- alpha-BiFeO3: DFT-HSE06 theoretical largest Eg near the Fermi energy 3.334 eV, theoretical E_LUMO − E_HOMO 3.334 eV, maximum atom-resolved spin moment 4.120 μ_B [lab value: ordered moment 3.75 μB (R3c, for Fe)]
- SrMoO4 in P21/c, no. 14, tantalum-on-molybdenum substitution (Ta_Mo), 1 in 4: DFT-PBEsol net magnetic moment of the simulation cell (spin only) 1 μ_B, maximum atom-resolved spin moment 0.338 μ_B
- Ti3Nb2Ru5(101) slab in P4/mmm, no. 123, 6.0 Å film: HISS (remark: doubtful: it includes the strain energy of another functional's geometry) E_surf 3.26 J/m^2
- PbSe(11-20) slab in P63/mmc, no. 194, 8.4 Å film: SCAN ionization potential 4.67 eV
- HfZrTi2N4 in P4/mmm, no. 123, neutral vacancy on the hafnium sublattice (V_Hf), 32-atom cell, from the pure elements: DFT-PBEsol energy of formation 3.76 eV
- LuVO4 in P2/c, (001) surface, 10.1 Å film: DFT-PBEsol ionization potential 7.28 eV
- AlB4N4As in I-4m2, no. 119, neutral vacancy on the arsenic sublattice (V_As), 50-atom cell: DFT-PBEsol electronic DOS in a window of about ±0.4 eV centered on the Fermi energy 0.091 states/eV per atom
- Hf3Te in P1, no. 1, sulfur-on-tellurium substitution (S_Te), 1 in 8: DFT-r2SCAN unit cell dimension a 5.534 Å, cell parameter along the b axis 8.368 Å, lattice parameter c 8.386 Å, average nearest-neighbor distance at the 9-coordinate dopant site 2.776 Å, change in cell volume per atom -1.739 %